Simulation summary

At the r2SCAN meta-GGA level, trigonal Mo2Re [P-3m1, no. 164] shows a magnetic moment of 0.00 μB per atom.
According to r2SCAN meta-GGA, the tetragonal GaSn9 (112) surface [I-4, no. 82] has a surface energy σ of 0.69 J m⁻².
According to r2SCAN meta-GGA, cubic spinel Zn2GeO4 [Fd-3m] has a crystal density of 6.15 g/cm3, an energy above the lowest-energy combination of other phases of 44 meV/atom and an energy of cohesion of 4.31 eV/atom. Experiment gives Zn2GeO4 (R-3) a density of 4.823 g/cm³.
According to r2SCAN, from the Fermi surface, rhombohedral SnSb4As3 [R3m, no. 160] has an average plasma frequency of 2.99 eV.
According to GGA-PBEsol, the hexagonal Ti2B2C (10-13) surface [P6_3/mmc, no. 194] has an E_vac − E_F of 4.72 eV.
According to r2SCAN+U, trigonal CrZrSbO6 [P-31c, no. 163] has a site magnetic moment (max.) of 2.43 Bohr magnetons, a magnetisation μ_0M of 0.00 T and an energy gain of the FM state over the most stable alternative spin configuration of -4 meV per magnetic atom.
According to HSE06 with spin-orbit coupling where it matters, at 300 K, trigonal InS [P31m, no. 157] (carriers: holes) has a density of states effective mass of holes calculated with the HSE06 hybrid functional of 2.96 m_e.
According to GGA-PBEsol, Ti2Fe2Ir2ZnSi [R-3m] has a volume of 12.6 Å³ per atom.
According to r2SCAN+rVV10, for the best-conducting or the mean polarisation, tetragonal La4Se4I [I4/m, no. 87] has an energy of the first plasmon for the polarisation of highest conductivity or averaged over polarisations of 1.71 eV.
At the r2SCAN meta-GGA level, tetragonal RbIrTaO6 [P4_122, no. 91] shows a formation enthalpy of -1.90 eV/atom.
According to r2SCAN meta-GGA, the triclinic K3As4OBr2Cl4F7 (001) surface [P1, no. 1] has a surface energy σ of 0.14 J m⁻².
According to r2SCAN with the gap of HSE06, with independent particles, tetragonal Y2Ag7O2Br7Cl2 [I4/mmm, no. 139] (gap: HSE06, wavelength: 198, period: 103, width: 31, height: 154) has a refractive index n of the film at 198 nm of 2.18 and an imaginary part of the film's refractive index at 198 nm of 1.21.
According to r2SCAN meta-GGA, orthorhombic ZnBe2Te3 [Cmc2_1, no. 36] has a bulk modulus K of 56 GPa.
At the r2SCAN+U level, Ti2NbWO8 [P2/m] shows a volume of 11.0 Å³ per atom.
At the derived from AMSET without the carriers' screening of phonons (r2SCAN's bands fitted to HSE06's, with spin-orbit coupling), and from the phonons' Boltzmann equation (r2SCAN+rVV10) level, sulvanite-type Cu3TaTe4 (temperature: 300) shows a maximum p-type thermoelectric figure of merit at 300 K (calculated κ_L) of 0.14.
According to r2SCAN+rVV10, the rhombohedral ordered Sb2Te0.5Se2.5 (0001) surface [R-3m, no. 166] has a surface energy σ of 0.16 J m⁻².
According to r2SCAN meta-GGA, orthorhombic ScZnGaGe [Pmmm, no. 47] has a volume of 16.8 Å³ per atom.
According to r2SCAN with independent particles and G0W0's gap, where absorption reaches 1 per μm, tetragonal AlSbO4 [P-42_1m, no. 113] (remark: 2.12 eV above the gap) has an absorption onset (α = 1 μm⁻¹) of 4.74 eV.
According to r2SCAN meta-GGA, monoclinic Ni4VO4(PO4)F2 [P2_1/c, no. 14] has a magnetic moment of 0.00 μB per atom.
At the r2SCAN meta-GGA level, triclinic SrPbLa2Ni2Ru2O12 [P1, no. 1] shows a formation enthalpy of -2.09 eV/atom.
At the r2SCAN meta-GGA level, monoclinic ZrNb5C5 [C2/m, no. 12] shows a bulk modulus K of 259 GPa.
According to r2SCAN+rVV10, NaSr2SbS4 [Cm] has a crystal density of 3.54 g/cm3, an energy above the lowest-energy combination of other phases of 10 meV/atom and an energy of cohesion of 4.16 eV/atom.
At the r2SCAN meta-GGA level, Cs2MgTiSi2 [P-4m2] shows a volume of 31.5 Å³ per atom.
According to r2SCAN meta-GGA, monoclinic Zn2HfTiN4 [Pc, no. 7] has a modulus of rigidity of 83 GPa and an E of 219 GPa.
At the r2SCAN meta-GGA level, SrMg2F6 [Pnma] shows a bulk modulus K of 85 GPa.
According to Boltzmann equation in r2SCAN, rhombohedral Fe7Ga5Al19 [R3, no. 146] (temperature: 300) has a r2SCAN direction-averaged lattice thermal conductivity κ_L at 300 K of 1.2 W/(m·K), a κ_lat along the lowest-conductivity axis (T = 300 K, BTE, r²SCAN) of 1.20 W/(m·K), a max-to-min anisotropy ratio of the phonon thermal conductivity at 300 K from r²SCAN BTE calculations of 1.00, a r2SCAN Boltzmann-equation mean phonon linewidth relative to frequency at 300 K of 3.82 % and a coherence fraction κ_C/(κ_P + κ_C) at 300 K from r2SCAN BTE calculations of 55.88 %.
According to HSE06 hybrid DFT, rhombohedral LiTaO2 [R3m, no. 160] has a magnetic moment of 0.00 μB per atom.
At the r2SCAN meta-GGA level, the trigonal V2C (01-13) surface [P-3m1, no. 164] shows a surface energy σ of 3.04 J m⁻².
According to r2SCAN+rVV10, the (010) surface of HgZn2 [Cmcm] has an E_vac − E_F of 4.46 eV.
According to r2SCAN+U, monoclinic TiNbO4 [C2/m, no. 12] has a formation enthalpy of -3.08 eV/atom.
According to r2SCAN meta-GGA, K3Bi3Ti4V2O18 [Pm] has a bulk modulus K of 68 GPa.
According to r2SCAN meta-GGA, chalcopyrite CuBSe2 [I-42d] has a crystal density of 5.71 g/cm3, an energy above the lowest-energy combination of other phases of 42 meV/atom and an energy of cohesion of 3.97 eV/atom.